NbTeSe in R3m by r2SCAN+rVV10 → field gradient Vzz (Se) -2.72 ×10²¹ V/m², field gradient's asymmetry (Se) 0.00
CoNi12Al3 in P4/mmm by r2SCAN → site moments (Co) 2.10 μB
Sr2Ir3O9 in I23 by r2SCAN → bulk modulus 102 GPa
Rb2CdBr3Cl in Immm by r2SCAN+rVV10 shifted to the HSE06 gap → refractive index at 589 nm (along a) 1.75, refractive index at 589 nm (along b) 1.79, refractive index at 589 nm (along c) 1.79
In2CrTiF8 in P-1 by r2SCAN+U+rVV10 → bulk over shear modulus 1.77, longitudinal sound speed 3.96 km/s, transverse sound speed 2.25 km/s, mean sound speed 2.50 km/s, Debye temperature 307 K, minimum lattice thermal conductivity 0.80 W/(m K)
Zr2TiTe4 in C2/m by r2SCAN+rVV10 → nearest neighbours (Ti–Te) 2.79 Å, nearest neighbours (Zr–Te) 2.87 Å
Rb2RuO4 in Pnma by HSE06 → calculated band gap 2.7 eV
RbHg2F8 in C2/m by r2SCAN+rVV10 → site moments (Hg) 0.17 μB
Ag2In2SiS6 in Cc by r2SCAN → electron mass (at 6° from [10−1]) 0.23 m_e, electron mass (at 6° from [101]) 0.26 m_e, electron mass (along b) 0.28 m_e
Y3Pt5Si in Imma by r2SCAN → mean Bader charge (Y) 1.82 e, mean Bader charge (Pt) -1.29 e, mean Bader charge (Si) 1.02 e
La2CuSn3 in Fmmm by r2SCAN → unscreened plasma energy of free electrons 2.59 eV, least unscreened plasma energy over polarisations 2.33 eV, lowest plasmon 12.78 eV, sunlight absorbed by an opaque piece 48 %, daylight through a 10 nm film 27 %, width of hyperbolic range 0.00 eV
Ca3ScNi8 in R3m by r2SCAN → mean Bader basin volume (Ca) 12.2 Å³, mean Bader basin volume (Sc) 11.4 Å³, mean Bader basin volume (Ni) 15.9 Å³
Li2AgSn in Fm-3m by r2SCAN → mean Bader basin volume (Li) 3.5 Å³, mean Bader basin volume (Ag) 26.6 Å³, mean Bader basin volume (Sn) 34.5 Å³
ThCoBN in P4/nmm by r2SCAN → reflectance (450 nm) 42 %, reflectance (550 nm) 41 %, reflectance (633 nm) 43 %, reflectance (650 nm) 44 %
Mg6RhCu5 in Cmmm by r2SCAN → electrons per atom (filled shells, Rh 4d) 9.0, band centre from the Fermi level (filled shells, Rh 4d) -2.10 eV, electrons per atom (filled shells, Cu 3d) 9.9, band centre from the Fermi level (filled shells, Cu 3d) -3.16 eV
Ba2SnF8 in C2/m by r2SCAN with spin–orbit coupling → valence spin splitting 0.00 meV, valence spin splitting coefficient α 0.00 eV Å, conduction spin splitting 0.00 meV, conduction spin splitting coefficient α 0.00 eV Å
ZnAl2SiO6 in C2/c by r2SCAN → bulk over shear modulus 2.00, longitudinal sound speed 5.78 km/s, transverse sound speed 3.16 km/s, mean sound speed 3.53 km/s, Debye temperature 430 K, minimum lattice thermal conductivity 1.1 W/(m K)
La2Ag4Zn3Al in P-4m2 by r2SCAN → states at the Fermi level per eV per atom of its element (La 5d) 1.55, states at the Fermi level per eV per atom of its element (La 4f) 0.13, states at the Fermi level per eV per atom of its element (Ag 4d) 0.054, states at the Fermi level per eV per atom of its element (Zn 3d) 0.011, states at the Fermi level per eV per atom of its element (Al 3p) 0.82
Sr5V2N6 in C2/c by HSE06 → calculated least direct gap 1.31 eV, calculated band gap with spin-orbit coupling 1.20 eV
K3Ag in Fm-3m by r2SCAN → mean interband ε2 from 800 to 2500 nm 22
SrHgF4 in P4/mmm by r2SCAN → formation energy -2.9 eV per atom
FePd6Cu5 in Cmmm by r2SCAN → resistivity times mean free path along worst axis 17.8 ×10⁻¹⁶ Ω m², spin polarisation of current 56 %
CdZnO2 in Cm by r2SCAN → nearest neighbours (Zn–O) 1.89 Å, nearest neighbours (Cd–O) 2.20 Å
AcCdSi in Imma by r2SCAN → states at the Fermi level per eV per atom of its element (Ac 6d) 0.86, states at the Fermi level per eV per atom of its element (Ac 5f) 0.13, states at the Fermi level per eV per atom of its element (Cd 4d) 0.010, states at the Fermi level per eV per atom of its element (Si 3p) 0.20